Computed values

We ran BEEF-vdW on C substituting for B in PdNi2B [Cmcm] (1 in 6) and found that its density of states within about 0.4 eV of the Fermi level is 0.708 states/eV per atom.